We ran GW (G0W0@HSE06) on Ba3SrTaNbO9 (space group P3m1) (+3% (0001) biaxial strain) and found that its calculated band gap is 5.01 eV.